DFT results

CsTlB₂Cl₈ (space group R3̄) | r²SCAN+rVV10 | average atomic basin volume of cesium from Bader analysis 35.7 Å3 | average atomic basin volume of thallium from Bader analysis 33.0 Å3 | average atomic basin volume of boron from Bader analysis 2.5 Å3 | average atomic basin volume of chlorine from Bader analysis 31.1 Å3
Cs₂HPO₃ (space group Pnma) | r2SCAN meta-GGA | atomic volume 20.9 Å3/atom